Simulation summary

Ni4Pt3Zn (space group C2, no. 5)
functional: r2SCAN meta-GGA
on-site magnetic moment m_Zn: -0.03 μB

Fe2Ta3V (space group P4/mmm, no. 123)
functional: r2SCAN meta-GGA
mean Bader charge on tantalum atoms: 0.45 e
mean Bader charge on vanadium atoms: 0.33 e
mean Bader charge on iron atoms: -0.83 e

CuSe4S2Br2 (space group P-1)
functional: r2SCAN+rVV10
magnetization M: 0.00 μB/atom

HfPdGa (space group P-62m)
functional: r2SCAN meta-GGA
400–700 nm absorption cross section per volume of a sphere in water in the small-particle limit: 12 μm²/μm³
700–1350 nm absorption cross section per volume of a sphere in water in the small-particle limit: 3.6 μm²/μm³

CaO5Te2 (space group P21/c, no. 14)
functional: r2SCAN shifted to the HSE06 gap
direct-transition absorption onset at α = 1 × 10⁴ cm⁻¹: 4.95 eV
calculated absorption onset relative to the band gap: 0.23 eV
direct-transition absorption onset at α = 10 × 10⁴ cm⁻¹: 5.03 eV
α_dir(589 nm): 0.00 per μm
ideal solar cell efficiency for a 0.5 μm thick absorber with direct absorption only: 0.0 %

FrO6PuSb (space group Imma, no. 74)
functional: r2SCAN+U
ΔE_f: -2.16 eV atom⁻¹

CoHfRbS3 (space group P21/m, no. 11)
functional: r2SCAN shifted to the HSE06 gap
index of refraction at 589 nm along a principal axis tilted 3° from a: 2.36
refractive index (589 nm, nearly ⊥ ab plane): 2.55
refractive index n_b at 589 nm: 2.99

BaClI (space group Pnma, no. 62)
functional: r2SCAN+rVV10
ΔE_hull: 0.0 meV per atom
crystal binding energy relative to isolated atoms: 4.28 eV atom⁻¹
ρ: 4.84 g/cm³
ΔE_f with SOC: -2.608 eV atom⁻¹
experiment: BaClI (Pnma): density = 4.6 g/cm³ (Eu-doped)

MgZrTi2N (space group P4/mmm)
functional: r2SCAN meta-GGA
electronic DOS at the Fermi energy: 0.66 per eV per atom

C2Dy2Re (space group Pnma, no. 62)
functional: r2SCAN meta-GGA
5d orbital population per Dy atom (occupied states): 2.0
5d orbital population per Re atom (occupied states): 5.7
Re 5d-band center vs. E_F (occupied states): -3.29 eV
2p orbital population per C atom (occupied states): 3.3
C 2p-band center vs. E_F (occupied states): -3.43 eV

IO6Sc2 (space group P42/mnm, no. 136)
functional: r2SCAN meta-GGA
real part of the relative permittivity at 633 nm: 5.1
imaginary part of the dielectric constant at a wavelength of 633 nm: 0.06

Cu12Dy2Ga5 (space group R-3m, no. 166)
functional: r2SCAN meta-GGA
mean atomic volume: 14.2 Å³/atom

Gd3In5O12 (space group Ia-3d, no. 230)
functional: r2SCAN meta-GGA
absolute value of the nuclear quadrupole coupling constant of oxygen: 2.93 MHz
maximum oxygen nuclear quadrupole resonance (NQR) frequency: 0.817 MHz

Cl2K5O2Rb (space group Amm2, no. 38)
functional: r2SCAN+rVV10
ΔE_f: -1.60 eV atom⁻¹

ScRuSn4 (space group I4/mcm)
functional: r2SCAN meta-GGA
mean Sc Bader volume: 12.4 Å3
mean Ru Bader volume: 20.1 Å3
mean Sn Bader volume: 25.2 Å3

FeP6Pd (space group C2/m, no. 12), 57Fe Mössbauer parameters
functional: r2SCAN meta-GGA
iron isomer shift referenced to α-Fe foil: -0.02 mm/s
iron quadrupole splitting Δ: -0.47 mm/s
iron electric field gradient (V_zz): -2.68 ×10²¹ V/m²
asymmetry parameter η of the Fe EFG tensor: 0.53